substrate-free TiO2 film (tetragonal rutile, P42/mnm) with (100) orientation and 6 layers of cations, 2×2 supercell, 3 HF adsorbed on each surface per 54 Å² cell | r2SCAN+rVV10 (remark: not checked against measurements) | mean Bader charge of the cations in cation layer 1, counted inward from the surface and averaged over the two faces: 2.35 e | mean Bader charge of the cations in cation layer 2, counted inward from the surface and averaged over the two faces: 2.35 e | mean Bader charge of the cations in cation layer 3, counted inward from the surface and averaged over the two faces: 2.36 e
free-standing (111) slab of monoclinic (P21/c) HfO2 with 5 cation layers, clean slab | r2SCAN+rVV10 (remark: not checked against measurements) | mean Bader charge of the cations in cation layer 1, counted inward from the surface and averaged over the two faces: 2.62 e | mean Bader charge of the cations in cation layer 2, counted inward from the surface and averaged over the two faces: 2.65 e | mean Bader charge of the cations in cation layer 3, counted inward from the surface and averaged over the two faces: 2.65 e
free-standing (100) slab of monoclinic (P21/c) ZrO2 with 6 cation layers, 1 × 3 O removed and 1 × 2 N added per 28 Å² of each surface | r2SCAN+rVV10 (remark: not checked against measurements) | mean Bader charge of the cations in cation layer 1, counted inward from the surface and averaged over the two faces: 2.39 e | mean Bader charge of the cations in cation layer 2, counted inward from the surface and averaged over the two faces: 2.59 e | mean Bader charge of the cations in cation layer 3, counted inward from the surface and averaged over the two faces: 2.67 e
a free-standing (010) film of 6 cation layers cut from monoclinic (P21/c) Hf0.5Zr0.5O2, Hf and Zr in alternate planes, 1×2 cell, bare | r2SCAN+rVV10 (remark: not checked against measurements) | mean Bader charge of the cations in cation layer 1, counted inward from the surface and averaged over the two faces: 2.62 e | mean Bader charge of the cations in cation layer 2, counted inward from the surface and averaged over the two faces: 2.65 e | mean Bader charge of the cations in cation layer 3, counted inward from the surface and averaged over the two faces: 2.66 e
isolated Al2O3(010) slab of 12 cation layers built from the θ phase (C2/m), indexed with a = 11.8 Å, b = 2.9 Å, c = 5.6 Å, no adsorbates | r2SCAN+rVV10 (remark: not checked against measurements) | mean cation q_Bader (cation layer 1 from the higher-E_vac face): 2.48 e | mean cation q_Bader (cation layer 2 from the higher-E_vac face): 2.49 e | mean cation q_Bader (cation layer 3 from the higher-E_vac face): 2.51 e | mean cation q_Bader (cation layer 4 from the higher-E_vac face): 2.50 e | mean cation q_Bader (cation layer 5 from the higher-E_vac face): 2.50 e | mean cation q_Bader (cation layer 6 from the higher-E_vac face): 2.50 e
a free-standing (100) film of 6 cation layers cut from rock salt (Fm-3m) GaN, bare | r2SCAN+rVV10 (remark: not checked against measurements) | mean Bader charge of the cations in cation layer 1, counted inward from the surface and averaged over the two faces: 1.67 e | mean Bader charge of the cations in cation layer 2, counted inward from the surface and averaged over the two faces: 1.71 e | mean Bader charge of the cations in cation layer 3, counted inward from the surface and averaged over the two faces: 1.74 e
a free-standing (110) film of 4 cation layers cut from α-PbO2-type (Pbcn) GeO2, indexed on a 4.3 × 5.3 × 4.8 Å cell, bare | r2SCAN+rVV10 (remark: not checked against measurements) | mean Bader charge of the cations in cation layer 1, counted inward from the surface and averaged over the two faces: 2.52 e | mean Bader charge of the cations in cation layer 2, counted inward from the surface and averaged over the two faces: 2.59 e
substrate-free SnO2 film (tetragonal rutile, P42/mnm) with (110) orientation and 4 layers of cations, 2×1 slab, 2 NH replacing as many O per surface per 43 Å² cell | r2SCAN+rVV10 (remark: not checked against measurements) | mean Bader charge of the cations in cation layer 1, counted inward from the surface and averaged over the two faces: 2.44 e | mean Bader charge of the cations in cation layer 2, counted inward from the surface and averaged over the two faces: 2.60 e